Computed values

- WC (P-6m2, no. 187), WC-type, uniaxial compression along [10-10], other stress components relaxed: r2SCAN (remark: not checked against measurements; approximate; only a few wavevectors were tested) true stress at the first instability (an elastic one) 109.1 GPa, engineering compressive strain at the first instability 15.8 %
- Ga₂O₃ (C2/m, no. 12), β-Ga₂O₃-type cell with a longest and b shortest, β = 104°, strain applied only perpendicular to the (010) planes, transverse dimensions held constant: r2SCAN (remark: not checked against measurements; approximate; only a few wavevectors were tested) true stress at the first instability (an elastic one) 17.9 GPa, engineering tensile strain at the first instability 6.1 %